DFT results

Q: What does rev-vdW-DF2//r²SCAN+rVV10 give for bis(ethylbenzene)molybdenum adsorbed on a full inhibitor layer of (dimethylamino)trimethylsilane (bound by SiMe3(NMe2) + H* → SiC3H9* + C2H7N; 2.8 per nm²) on amorphous SiO2 with 4.1 OH/nm² (A = 1.45 nm² per cell) (remark: not checked against measurements; one patch of a glass that a learned potential made; the slab has a lower form)?
A: The molecular adsorption energy (negative if bound) is -0.61 eV.

Task: estimate the rev-vdW-DF2//r²SCAN+rVV10 result for N,N-dimethylaniline adsorbed on amorphous Si3N4 with 4.3×10¹⁴ cm⁻² NH2 and 4.3×10¹⁴ cm⁻² NH (A = 1.16 nm² per cell) (remark: not checked against measurements; one patch of a glass that a learned potential made; the reference surface relaxed to a lower form; the slab has a lower form).
Answer: molecular adsorption energy (negative if bound) -0.71 eV

Q: What does r²SCAN+rVV10 give for (1-ethyl-1,4-cyclohexadiene)(ethylbenzene)ruthenium adsorbed on a full inhibitor layer of butanal (bound by butanal → C4H7O* + ½ H2; 3.8 per nm²), less one molecule per cell, on clean (0001) surface of ruthenium (A = 1.57 nm² per cell) (remark: not checked against measurements)?
A: The molecular adsorption energy (negative if bound) is -0.97 eV.

Q: What does rev-vdW-DF2//r²SCAN+rVV10 give for trimethylaluminium adsorbed on bare W(110) (1.13 nm² cell) (remark: this method missed its lab check on desorption)?
A: The molecular adsorption energy (negative if bound) is -1.84 eV.

Task: estimate the HSE06-D3(BJ)//r²SCAN+rVV10 result for MoO2Cl2 adsorbed on a full inhibitor layer of trichloro(propyl)silane (bound by Si(nPr)Cl3 + H* → SiC3H7Cl2* + HCl; 2.7 per nm²), less one molecule per cell, on amorphous Al2O3 with 7.2 OH/nm² (A = 1.11 nm² per cell) (remark: not checked against measurements; one patch of a glass that a learned potential made; the slab has a lower form).
Answer: molecular adsorption energy (negative if bound) -1.28 eV